First-principles data

We ran DD-PBE0 on HSE06 geometries on Mg on B's site next to interstitial H in h-BN (P63/mmc) (at the measured lattice, charge -1, spin 1/2, about Cs symmetry, nucleus: Mg with 4 N at 1.95 to 2.25 Å and 1 H at 2.07 Å, part of the defect, 2.36 Å from the atom with the most spin) (remark: this charge is never the stable one) and found that its ²⁵Mg quadrupolar coupling constant C_Q is 16.4 MHz and its net spin within the atom's Voronoi cell is 0.182 electrons. We ran HSE06 on a Mg-for-Hf substitution (MgHf) in polar orthorhombic HfO2 (Pca2_1, orthorhombic) (charge -1, spin 1/2, about C1 symmetry, nucleus: Mg with 6 O at 2.10 to 2.22 Å, part of the defect, 2.11 Å from the atom with the most spin) (remark: this charge is never the stable one; the electron may be partly the host's own) and found that its ²⁵Mg quadrupolar coupling constant C_Q is 4.86 MHz, its electric field gradient asymmetry parameter is 0.85, its net spin within the atom's Voronoi cell is -0.005 electrons, its N_s↑ − N_s↓ in the atom's PAW sphere is -0.001 electrons and its spin-up minus spin-down p occupation in the atom's PAW sphere is -0.001 electrons. We ran r2SCAN on HSE06 geometries on an O-site vacancy adjacent to a B-for-Mg substitution (VO–BMg) in MgO (charge +2, spin 1/2, about Cs symmetry, nucleus: Mg with 5 O at 2.03 to 2.21 Å, 3.05 Å from the atom with the most spin, mean of 2 alike) and found that its ²⁵Mg quadrupolar coupling constant C_Q is -6.43 MHz and its net spin within the atom's Voronoi cell is 0.145 electrons. We ran HSE06 on a Mg-for-Ga substitution adjacent to a Be-for-Ga substitution (MgGa–BeGa) in monoclinic Ga2O3 (charge -1, spin 1/2, on the Ga site with 4 O at a mean 1.84 Å and the Ga site with 6 O at a mean 2.00 Å, about C1 symmetry, nucleus: Mg with 6 O at 2.00 to 2.17 Å, part of the defect, 2.17 Å from the atom with the most spin) and found that its ²⁵Mg quadrupolar coupling constant C_Q is -5.85 MHz, its electric field gradient asymmetry parameter is 0.81, its net spin within the atom's Voronoi cell is -0.004 electrons, its N_s↑ − N_s↓ in the atom's PAW sphere is -0.001 electrons and its spin-up minus spin-down p occupation in the atom's PAW sphere is -0.001 electrons. We ran r2SCAN on HSE06 geometries on a Mg-for-Ga substitution adjacent to an As-for-N substitution (MgGa–AsN) in GaN (charge 0, spin 1/2, about C3v symmetry, nucleus: Mg with 4 N at 1.99 to 2.46 Å and 1 As at 2.52 Å, part of the defect, 2.52 Å from the atom with the most spin) and found that its ²⁵Mg quadrupolar coupling constant C_Q is 21.2 MHz and its net spin within the atom's Voronoi cell is 0.051 electrons. We ran r2SCAN on HSE06 geometries on a Mg-for-Si substitution adjacent to a Mg-for-Si substitution (MgSi–MgSi) in quartz (SiO2) (P3_221, trigonal) (charge -1, spin 1/2, about C1 symmetry, nucleus: Mg with 4 O at 1.83 to 2.25 Å, part of the defect, 2.25 Å from the atom with the most spin) and found that its ²⁵Mg quadrupolar coupling constant C_Q is 18.7 MHz and its net spin within the atom's Voronoi cell is -0.004 electrons. We ran DD-PBE0 on HSE06 geometries on an O-site vacancy adjacent to a Mg-for-Ti substitution (VO–MgTi) in rutile TiO2 (P4_2/mnm, tetragonal) (charge -1, spin 1/2, about C1 symmetry, nucleus: Mg with 5 O at 1.95 to 2.04 Å, part of the defect, 3.38 Å from the atom with the most spin) and found that its ²⁵Mg quadrupolar coupling constant C_Q is 11.4 MHz and its net spin within the atom's Voronoi cell is 0.000 electrons. When a Mg-for-Zr substitution adjacent to a Hf-for-Zr substitution (MgZr–HfZr) in monoclinic ZrO2 (P2_1/c, monoclinic) (charge -1, spin 1/2, about C1 symmetry, nucleus: Mg with 6 O at 2.02 to 2.24 Å, part of the defect, 2.18 Å from the atom with the most spin) is calculated with r2SCAN on HSE06 geometries (remark: this charge is never the stable one), the ²⁵Mg quadrupolar coupling constant C_Q is 4.73 MHz and the net spin within the atom's Voronoi cell is -0.004 electrons. When Mg on Al's site next to Zn on Al's site in wurtzite AlN (P63mc) (charge -1, spin 1/2, about Cs symmetry, nucleus: Mg with 4 N at 2.00 to 2.07 Å, part of the defect, 2.05 Å from the atom with the most spin) is calculated with r2SCAN on HSE06 geometries, the ²⁵Mg quadrupolar coupling constant C_Q is 7.49 MHz and the net spin within the atom's Voronoi cell is 0.006 electrons. We ran DD-PBE0 on HSE06 geometries on a S-for-C substitution adjacent to a Mg-for-Si substitution (SC–MgSi) in 4H-SiC (4H polytype, charge +1, spin 1/2, on the quasi-cubic site of C and the quasi-cubic site of Si, about C1 symmetry, nucleus: Mg with 4 C at 2.02 to 2.57 Å and 1 S at 2.36 Å, part of the defect, 2.1 Å from the atom with the most spin) and found that its ²⁵Mg quadrupolar coupling constant C_Q is -19.4 MHz and its net spin within the atom's Voronoi cell is 0.048 electrons.